Computed values

## InGaZnO4 (amorphous, low density, 5.53 g/cm³), O atom (bonded to 1 In and 2 Ga; 3.82 Å from the defect) at interstitial H (charge -1; as H on metal; nearest metals In at 1.9 Å, In at 2.0 Å, In at 3.6 Å, In at 3.7 Å and In at 3.7 Å)
r2SCAN results
remark: such values missed their lab check; a learned potential made the glass; usually not the lowest form at this charge
quadrupole coupling C_Q of ¹⁷O: 5.47 MHz
field-gradient asymmetry η: 0.77

## non-crystalline In–Ga–Zn oxide with [In]:[Ga]:[Zn] = 1:4:1, O atom (bonded to 1 In, 2 Ga and 1 Zn at 1.89 to 2.43 Å), defect-free, quenched sample 2
r²SCAN with semicore states results
remark: such values missed their lab check; a learned potential made the glass
quadrupole coupling C_Q of ¹⁷O: 5.15 MHz

## non-crystalline In–Ga–Zn oxide with [In]:[Ga]:[Zn] = 1:1:4, O atom (bonded to 1 In, 1 Ga and 1 Zn; 3.84 Å from the defect) at interstitial H (charge +1; as a hydroxyl; nearest metals Ga at 2.4 Å, Zn at 2.6 Å, In at 2.6 Å, Ga at 3.1 Å and Ga at 3.5 Å)
r2SCAN results
remark: such values missed their lab check; a learned potential made the glass
quadrupole coupling C_Q of ¹⁷O: 5.27 MHz
field-gradient asymmetry η: 0.53

## non-crystalline In–Ga–Zn oxide with [In]:[Ga]:[Zn] = 1:2:1, O atom (bonded to 2 In and 1 Ga; 2.70 Å from the defect) at interstitial H (charge -1; as a hydroxyl; nearest metals Ga at 2.5 Å, Ga at 2.6 Å, Ga at 2.6 Å, Ga at 2.6 Å and In at 2.6 Å)
HSE06 on r²SCAN geometries results
remark: such values missed their lab check; a learned potential made the glass; metals trap two of the electrons, and in HSE06 such forms are almost never as stable as charge +1
quadrupole coupling C_Q of ¹⁷O: 4.19 MHz

## non-crystalline In–Ga–Zn oxide with [In]:[Ga]:[Zn] = 1:1:2, O atom (bonded to 1 Ga and 3 Zn at 1.89 to 2.07 Å), defect-free, quenched sample 1
LAK on r²SCAN geometries results
remark: such values missed their lab check; a learned potential made the glass
quadrupole coupling C_Q of ¹⁷O: -2.94 MHz

## non-crystalline In–Ga–Zn oxide with [In]:[Ga]:[Zn] = 2:1:1, O atom (bonded to 2 In, 1 Ga and 1 Zn at 1.91 to 2.53 Å), defect-free, quenched sample 1
r²SCAN with semicore states results
remark: such values missed their lab check; a learned potential made the glass
quadrupole coupling C_Q of ¹⁷O: 4.43 MHz

## non-crystalline In-Ga oxide of metal composition In:Ga = 2:1, O atom (neighbours Ga at 1.94 Å (which has 5 O), In at 2.01 Å (5 O), In at 2.06 Å (4 O); 3.83 Å from the defect) at interstitial H (charge -1; as H on metal; nearest metals In at 1.9 Å, In at 1.9 Å, In at 2.8 Å, In at 3.0 Å and In at 3.3 Å)
HSE06 on r²SCAN geometries results
remark: such values missed their lab check; a learned potential made the glass; usually not the lowest form at this charge; includes a lasting rearrangement of the glass
quadrupole coupling C_Q of ¹⁷O: 4.84 MHz
field-gradient asymmetry η: 0.62

## non-crystalline In-Zn oxide of metal composition In:Zn = 5:1, O atom (bonded to 4 In at 2.11 to 2.34 Å), defect-free, quenched sample 1
HSE06 on r²SCAN geometries results
remark: such values missed their lab check; a learned potential made the glass
quadrupole coupling C_Q of ¹⁷O: 2.93 MHz

## amorphous In-Ga oxide (In:Ga = 1:5), O atom (bonded to 1 In and 2 Ga; 2.56 Å from the defect) at an O vacancy holding one H (charge -1; as H on metal; the missing O was bonded to 3 Ga; nearest metals Ga at 1.9 Å, Ga at 2.0 Å, Ga at 2.6 Å, Ga at 3.2 Å and Ga at 3.4 Å)
HSE06 on r²SCAN geometries results
remark: such values missed their lab check; a learned potential made the glass; metals trap two of the electrons, and in HSE06 such forms are almost never as stable as charge +1
quadrupole coupling C_Q of ¹⁷O: 5.17 MHz

## non-crystalline In-Zn oxide of metal composition In:Zn = 1:1, O atom (bonded to 3 In at 2.08 to 2.12 Å), defect-free, quenched sample 1
LAK on r²SCAN geometries results
remark: such values missed their lab check; a learned potential made the glass
quadrupole coupling C_Q of ¹⁷O: 3.87 MHz

## a-In2O3, O atom (bonded to 3 In at 2.07 to 2.11 Å), defect-free, quenched sample 3
r²SCAN with semicore states results
remark: such values missed their lab check; a learned potential made the glass
quadrupole coupling C_Q of ¹⁷O: 4.16 MHz

## non-crystalline In-Ga oxide of metal composition In:Ga = 1:1, O atom (bonded to 1 In and 2 Ga; 3.42 Å from the defect) (the higher in coupling of 2 such) at interstitial H (charge +1; as a hydroxyl; nearest metals In at 2.6 Å, In at 2.7 Å, In at 2.7 Å, In at 3.0 Å and Ga at 3.0 Å)
HSE06 on r²SCAN geometries results
remark: such values missed their lab check; a learned potential made the glass; includes a lasting rearrangement of the glass
quadrupole coupling C_Q of ¹⁷O: 6.80 MHz

## non-crystalline In–Ga–Zn oxide with [In]:[Ga]:[Zn] = 1:3:6, O atom (bonded to 2 Ga and 2 Zn at 1.90 to 2.20 Å), defect-free, quenched sample 2
r2SCAN results
remark: such values missed their lab check; a learned potential made the glass
quadrupole coupling C_Q of ¹⁷O: 3.18 MHz
field-gradient asymmetry η: 0.83

## non-crystalline In–Ga–Zn oxide with [In]:[Ga]:[Zn] = 5:1:3, O atom (bonded to 2 In, 1 Ga and 1 Zn; 2.91 Å from the defect) at an O vacancy holding two H (charge +2; as one H on metal and a hydroxyl; the missing O was bonded to 2 In and 1 Zn; nearest metals In at 2.0 Å, In at 2.1 Å, Zn at 2.3 Å, In at 3.2 Å and Zn at 3.3 Å)
r2SCAN results
remark: such values missed their lab check; a learned potential made the glass
quadrupole coupling C_Q of ¹⁷O: -1.07 MHz
field-gradient asymmetry η: 0.48

## non-crystalline In–Ga–Zn oxide with [In]:[Ga]:[Zn] = 4:1:1, O atom (bonded to 2 In and 1 Ga at 1.92 to 2.07 Å), defect-free, quenched sample 4
r2SCAN results
remark: such values missed their lab check; a learned potential made the glass
quadrupole coupling C_Q of ¹⁷O: 4.44 MHz
field-gradient asymmetry η: 0.51

## non-crystalline In–Ga–Zn oxide with [In]:[Ga]:[Zn] = 10:1:1, O atom (bonded to 2 In and 1 Zn; to 3 In and 1 Zn without the defect; 2.30 Å from the defect) at an O vacancy (charge +2; the missing O was bonded to 3 In and 1 Zn; nearest metals In at 2.5 Å, In at 2.5 Å, In at 2.6 Å, Zn at 2.7 Å and In at 3.3 Å)
r2SCAN results
remark: such values missed their lab check; a learned potential made the glass
quadrupole coupling C_Q of ¹⁷O: 4.68 MHz
field-gradient asymmetry η: 0.39

## non-crystalline Ga-Zn oxide of metal composition Ga:Zn = 1:2, O atom (bonded to 3 Zn at 1.88 to 1.90 Å), defect-free, quenched sample 1
r²SCAN with semicore states results
remark: such values missed their lab check; a learned potential made the glass
quadrupole coupling C_Q of ¹⁷O: 3.92 MHz

## non-crystalline In-Zn oxide of metal composition In:Zn = 1:5, O atom (bonded to 1 In and 3 Zn; 3.16 Å from the defect) at interstitial H (charge +1; as a hydroxyl; nearest metals Zn at 2.5 Å, Zn at 2.5 Å, Zn at 2.5 Å, Zn at 2.6 Å and Zn at 2.7 Å)
r2SCAN results
remark: such values missed their lab check; a learned potential made the glass
quadrupole coupling C_Q of ¹⁷O: -2.01 MHz
field-gradient asymmetry η: 0.32

## non-crystalline In–Ga–Zn oxide with [In]:[Ga]:[Zn] = 2:2:1, O atom (bonded to 1 In and 2 Ga at 1.83 to 2.14 Å), defect-free, quenched sample 7
HSE06 on r²SCAN geometries results
remark: such values missed their lab check; a learned potential made the glass; the sign means little, as η is near 1
quadrupole coupling C_Q of ¹⁷O: -5.24 MHz

## non-crystalline In-Zn oxide of metal composition In:Zn = 1:3, O atom (neighbours Zn at 1.91 Å (which has 3 O), Zn at 2.00 Å (4 O), Zn at 2.01 Å (4 O), In at 2.14 Å (5 O); 3.08 Å from the defect) at an O vacancy (charge +2; the missing O was bonded to 2 In and 2 Zn; nearest metals In at 2.2 Å, Zn at 2.5 Å, Zn at 2.5 Å, In at 2.7 Å and In at 3.2 Å)
LAK on r²SCAN geometries results
remark: such values missed their lab check; a learned potential made the glass
quadrupole coupling C_Q of ¹⁷O: 2.15 MHz
field-gradient asymmetry η: 0.66